Computed values

Formula & Space group & Case & Functional & Result \\
\hline
Fr$_2$Pu$_2$O$_7$ & C2/m, No. 12 & - & r²SCAN & calculated direct gap E$_g$^dir 0.83 eV; calculated fundamental gap including spin–orbit effects 0.56 eV \\
CsCrP$_2$Se$_2$S$_5$ & C2, No. 5 & - & r2SCAN+rVV10 & m$_e$*[010] 1.8 m0; electron effective mass along a direction 5° from [101] 20 m0 \\
Rb$_2$NiCl$_7$ & C2/c, No. 15 & - & r2SCAN+U+rVV10 & number of electrons in occupied 4p states per Rb atom 6.0; occupied Rb 4p band center relative to the valence band maximum -8.87 eV; number of electrons in occupied 3d states per Ni atom 8.2; occupied Ni 3d band center relative to the valence band maximum -3.24 eV; number of electrons in occupied 3p states per Cl atom 5.4; occupied Cl 3p band center relative to the valence band maximum -1.71 eV \\
LiGdSe2 & R-3m & - & r²SCAN & V$_{zz}$ at the Li nucleus 0.013 ×10²¹ V/m²; asymmetry parameter η of the Li EFG tensor 0.00; absolute value of eQV_zz/h at the lithium nucleus 0.012 MHz; max. NQR freq. (Li) 0.006 MHz; V$_{zz}$ at the Gd nucleus 1.50 ×10²¹ V/m²; asymmetry parameter η of the Gd EFG tensor 0.02 \\
AuZr₆Te₂ & P6̄2m, #189 & - & r²SCAN & avg. Bader vol. (Zr) 18.3 Å³; avg. Bader vol. (Au) 28.0 Å³; avg. Bader vol. (Te) 31.1 Å³ \\
CsSmMo$_2$O$_8$ & P$\bar{3}$m1, No. 164 & - & r²SCAN & shortest Mo–O bond length 1.72 Å; shortest Sm–O bond length 2.31 Å; shortest Cs–O bond length 3.26 Å \\
Hf$_4$V$_3$Mn$_5$ & Amm2, No. 38 & - & r²SCAN & g(E$_F$) 0.55 per eV per atom \\
RbBaCrF$_6$ & Imma, No. 74 & - & r2SCAN+U & net magnetization 0.22 T \\
Na3Np2ZrS6 & C2/m & - & r²SCAN & Np spin moment magnitude (with SOC) 3.50 μB; Zr spin moment magnitude (with SOC) 0.40 μB \\
YNi$_3$Si$_3$ & I4/mmm, No. 139 & - & r²SCAN & average partial charge on yttrium by Bader partitioning 1.74 e; average partial charge on nickel by Bader partitioning -0.70 e; average partial charge on silicon by Bader partitioning 0.12 e \\
C14H10BrNO2 & P-1 & - & r2SCAN+rVV10 & V$_{zz}$ at the N nucleus -8.45 ×10²¹ V/m²; asymmetry parameter η of the N EFG tensor 0.10; absolute value of eQV_zz/h at the nitrogen nucleus 4.18 MHz; max. NQR freq. (N) 3.23 MHz; V$_{zz}$ at the Br nucleus 76.9 ×10²¹ V/m²; asymmetry parameter η of the Br EFG tensor 0.08 \\
V$_3$W$_3$Mo$_2$ & Immm, No. 71 & - & r²SCAN & unscreened plasma frequency 6.65 eV; RMS Fermi velocity 7.14 ×10⁵ m/s; ρλ 8.43 ×10⁻¹⁶ Ω m²; lowest plasma frequency ω$_p$ 5.57 eV; largest intraband plasma frequency 7.30 eV; resistivity–mean free path product along the best axis 6.98 ×10⁻¹⁶ Ω m² \\
CsLaSn$_2$Br$_8$ & P$\bar{1}$, No. 2 & 119Sn Mössbauer effect & r2SCAN+rVV10 & δ(Sn) relative to CaSnO$_3$ or SnO$_2$ 3.82 mm/s; QS(Sn) 1.10 mm/s; V$_{zz}$ at the Sn nucleus -13.1 ×10²¹ V/m²; asymmetry parameter η of the Sn EFG tensor 0.28 \\
ScHfNi$_2$ & Fm$\bar{3}$m, No. 225 & - & r²SCAN & volume 16 Å³ per atom \\
KV$_2$SbO$_8$ & C2/m, No. 12 & - & r²SCAN & energy above the ground-state hull 0.0 meV atom⁻¹; atomization energy per atom 5.21 eV atom⁻¹; density 3.40 g/cm³; formation energy with SOC -2.252 eV atom⁻¹ \\
C15H10ClFO2S & P-1 & - & r2SCAN+rVV10 & effective mass of holes at an angle of 15° to [1$\bar{1}$1] 2.1 m0; m$_h$* (30° from a*) 4.2 m0; effective mass of holes at an angle of 13° to [011] 7.9 m0 \\
Y$_3$Mg$_4$Ag & P4/mmm, No. 123 & - & r²SCAN & number of electrons in occupied 4d states per Y atom 2.5; Y 4d-band center vs. E$_F$ (occupied states) -1.09 eV; number of electrons in occupied 4d states per Ag atom 9.9; Ag 4d-band center vs. E$_F$ (occupied states) -4.97 eV \\
CsIOF$_4$ & Pnma, No. 62 & - & r²SCAN & stiffness coefficient c$_{44}$ 4.7 GPa; stiffness coefficient c$_{55}$ 5.7 GPa; stiffness coefficient c$_{66}$ 9.9 GPa \\
La$_{10}$Se$_{19}$ & P4$_2$/n, No. 86 & - & r2SCAN+rVV10 & stiffness coefficient c$_{16}$ -9.6 GPa \\
Cs$_2$ScBr$_5$ & I4mm, No. 107 & - & HSE06 & calculated E$_{gap}$ 4.8 eV \\
SrLaY2S4 & P2/m & - & r²SCAN & number of electrons in occupied 5d states per La atom 2.3; number of electrons in occupied 4f states per La atom 0.2; La 4f-band center vs. E$_F$ (occupied states) -2.54 eV; number of electrons in occupied 4d states per Y atom 2.1; number of electrons in occupied 3p states per S atom 4.8; S 3p-band center vs. E$_F$ (occupied states) -5.05 eV \\
Co$_2$CuGa$_3$ & P4/mmm, No. 123 & - & r²SCAN & unscreened Drude plasma frequency ħω_p 4.70 eV; minimum unscreened plasma energy over polarizations 3.76 eV; energy of the lowest-lying plasmon 17.48 eV; opaque-surface solar absorptance α$_{sol}$ 44 %; VLT (10 nm film) 28 %; hyperbolic bandwidth 0.00 eV \\
YbHfP$_2$ & R$\bar{3}$m, No. 166 & - & r²SCAN & average partial charge on ytterbium by Bader partitioning 1.50 e; average partial charge on hafnium by Bader partitioning 1.92 e; average partial charge on phosphorus by Bader partitioning -1.71 e \\
Ti$_8$FeAg$_3$ & P4/mmm, No. 123 & - & r²SCAN & imaginary part of the dielectric constant due to interband transitions at 0.5 eV 44; imaginary part of the dielectric constant due to interband transitions at 0.75 eV 38; imaginary part of the dielectric constant due to interband transitions at 1 eV 33; imaginary part of the dielectric constant due to interband transitions at 1.25 eV 33; imaginary part of the dielectric constant due to interband transitions at 1.5 eV 34; imaginary part of the dielectric constant due to interband transitions at 2 eV 30 \\